Calculations on monoclinic Ga2Mg2BaN4 in Cm, no. 8 with r²SCAN yield a shear modulus of 82 GPa and a Young's modulus of 203 GPa.

With r²SCAN, we obtain for tetragonal Al4Nb2Sc(001) surface in I4/mmm, no. 139 a surface energy of 1.97 J/m².

With r²SCAN, we obtain for tetragonal Sn8ZrMg16Ge7P32(110) surface in I-4, no. 82 a surface energy of 0.80 J/m².

Calculations on Lu12BiSb3O28 in C2/m (start: r²SCAN) with GW (G0W0@r2SCAN) yield a computed band gap of 4.21 eV.

Calculations on rhombohedral CrW8 in R-3, no. 148 with r²SCAN yield a formation energy of 0.07 eV per atom.

Calculations on Al incorporated on the Ti sublattice (AlTi) in orthorhombic Sn3Ti7O20 in Cmmm, no. 65 with derived from HSE06, and from the study of a defect (r2SCAN, against HSE06's band edges, with one trapped carrier's self-interaction removed) yield a distance of the dopant's acceptor level from the nearer band edge of 0.36 eV.

With r2SCAN+rVV10, we obtain for Bi3TeS6 in P21/m a magnetic moment of 0.00 μB per atom.

Calculations on tetragonal CuSr2Si2O7 in P-421m, no. 113 with r²SCAN yield a formation energy of -2.82 eV per atom.

Calculations on the (201) surface of Nb6ReAu in Pm-3 with r²SCAN yield a surface energy of 2.64 J/m².

Calculations on orthorhombic NbSb3O7 in C2221, no. 20 with r²SCAN yield a formation energy of -1.74 eV per atom.

Calculations on cubic InTlCs2I6 in Fm-3m, no. 225 with HSE yield a computed least direct gap of 2.08 eV.

With r²SCAN, we obtain for tetragonal Sr2YTaO6 (strontium yttrium tantalate) in I4/m, no. 87 a density of 6.36 g/cm³, an energy above competing phases of 16 meV/atom and a cohesive energy of 6.73 eV/atom.

Calculations on orthorhombic Ga2Hf3Sb(100) surface in Pbcm, no. 57 with the study of adsorption in HSE06 (starting from r2SCAN's structures) yield an adsorption energy of H by HSE06 of -0.959 eV, an adsorption energy of CO by HSE06 of -2.03 eV and an adsorption energy of H less that of CO by HSE06 of 1.08 eV.

With r²SCAN, we obtain for LuZnGe2 in P4/mmm a magnetic moment of 0.00 μB per atom.

With r2SCAN+rVV10, we obtain for tetragonal Th2N2Te(105) surface in I4/mmm, no. 139 a surface energy of 1.11 J/m².

With r2SCAN (on a learned potential's structures, which DFT didn't relax again where its forces were small, with any size correction from that potential's own relaxations), we obtain for tetragonal Mg6BaGe2 in P4/mmm, no. 123 (ion: N, by: interstitial, directions: 1) a migration barrier for interstitial N along the easiest path of 1.38 eV.

With r2SCANh, we obtain for In3VO6 in R-3 (remark: the magnetic order is undecided) a largest atomic moment of 1.55 μB, a magnetisation of 0.00 T and a lead of parallel spins over the best other order of -1 meV per magnetic atom.

With the study of a defect (r2SCAN+rVV10, against HSE06's band edges), we obtain for interstitial H in Ag2In2Te3Se in C2 a defect's formation energy in mid-gap, under the growth that favours it of 1.50 eV.

With GGA-PBEsol, we obtain for orthorhombic SnCu2Se2S in Cmc21, no. 36 a bulk modulus of 69 GPa.

Calculations on hexagonal Mn5Si3 in P63/mcm, no. 193 with r²SCAN yield a bulk modulus of 147 GPa.

With r2SCAN+rVV10, we obtain for monoclinic Sc3BiS6 in P21/m, no. 11 a density of 4.29 g/cm³, an energy above competing phases of 35 meV/atom and a cohesive energy of 5.10 eV/atom.

Calculations on chalcopyrite copper aluminum diselenide in I-42d, no. 122 with HSE06+D3 yield a magnetic moment of 0.00 μB per atom.

Calculations on monoclinic GaCdCuSe3 in Cm, no. 8 with HSE yield a magnetic moment of 0.00 μB per atom.

With r²SCAN, we obtain for tetragonal MgAg2SiS4(102) surface in I-42m, no. 121 a surface energy of 0.53 J/m².

Calculations on monoclinic CrMoC in P21/c, no. 14 with r²SCAN yield a magnetic moment of 0.00 μB per atom.

Calculations on cubic Mg3La(311) surface in Fm-3m, no. 225 with r2SCAN+rVV10 yield a surface energy of 1.06 J/m².

With r²SCAN, we obtain for the (112) surface of Mg3HfRh4 in P4/mmm a work function of 4.20 eV.

Calculations on VSe2I2 in C2/m with r2SCAN+D4 yield a bulk modulus of 18 GPa.

Calculations on the (110) surface of PtGe2 in Pnnm with r²SCAN yield a work function of 4.44 eV.

Calculations on monoclinic Sn2Cu2Sr(310) surface in C2/m, no. 12 with r2SCAN+rVV10 yield a surface energy of 0.85 J/m².

With r²SCAN, we obtain for monoclinic Nb2ZrZnO8 in P2, no. 3 a formation energy of -2.91 eV per atom.

With r2SCAN+rVV10, we obtain for AuIn2 in Fm-3m a computed band gap of 0.00 eV. As measured, AuIn2 (Fm-3m) has a band gap of 0 eV (a metal, no gap).